First-principles data

According to DFT-PBEsol, Bi substituting for Cu at the Σ9 (221)[1-10] symmetric tilt grain boundary in fcc Cu (one Bi atom per 0.39 nm² of boundary, pulled along its normal at 0 K with the lateral lattice held, 80-site bicrystal 5.1 Å across at its narrowest with boundaries 12 Å apart) (remark: not checked against measurements; a rearranged structure's, as it gave way in part first, so it may depend much on the loading steps; usually a few % past an instability) has an ideal tensile strength (maximum normal stress) of 15.2 GPa.